First-principles data

monoclinic Ca2Ge3O8 (C2/m) | r2SCAN (remark: doubtful) | hole mass (harmonic mean over directions) 2.467 m_e
cubic AuScSr2O6 (Fm-3m) | r2SCAN (remark: doubtful) | hole mass (harmonic mean over directions) 2.320 m_e
monoclinic Al2AgCuS3Te (Pm) | r2SCAN | hole mass (harmonic mean over directions) 0.724 m_e | energy relative to the P1 order with 67% unlike pairs 72.20 meV/atom
triclinic C6H18N8O6Te2 (P-1) | r2SCAN+D3(BJ) (remark: doubtful) | hole mass (harmonic mean over directions) 5.694 m_e